r2SCAN+rVV10 gives beta-V2O5 (P21/m) a formation energy of -2.49 eV per atom. In the lab, V2O5 (Pmmn) shows a formation enthalpy of -1600 kJ/mol, or -2.3 eV/atom (298 K).
r²SCAN gives hexagonal Ba$_{6}$Hf$_{3}$TaMoTcO$_{18}$ (#186) a density of 7.85 g/cm³, an energy above competing phases of 17 meV/atom and a cohesive energy of 6.64 eV/atom.
r²SCAN predicts that tetragonal MgPd$_{4}$Pt$_{35}$ (#87) has a bulk modulus of 259 GPa.
r²SCAN gives NaZnBi6 (Amm2) a volume of 33.8 Å³ per atom.